compound; symmetry; case; functional; result
ordered AlSb0.125As0.875; F-43m, cubic; Pd on the Al site (PdAl), ordered alloy, 16e site, first shell of 3 As and 1 Sb atoms, mean neighbour distance 2.49 Å; r²SCAN; "Bader charge of the Pd atom (defect charge +1) -0.18 e; Bader charge of the Pd atom (defect charge 0) -0.19 e; Bader charge of the Pd atom (defect charge -2) -0.28 e"
ordered In0.75Al0.25As; P-43m, cubic; Pd on the Al site (PdAl), alloy with ordered site occupancies; r2SCAN+rVV10; Bader charge of the Pd atom (defect charge +2) -0.06 e
cubic Sc2O3; Ia-3; Pd on Sc's site, on the 8a site with 6 O neighbours at a mean 2.12 Å; r²SCAN; "Bader charge of the Pd atom (defect charge +1) 1.50 e; Bader charge of the Pd atom (defect charge 0) 1.26 e; Bader charge of the Pd atom (defect charge -1) 1.02 e; Bader charge of the Pd atom (defect charge -2) 0.58 e; Bader charge of the Pd atom (defect charge -3) 0.04 e"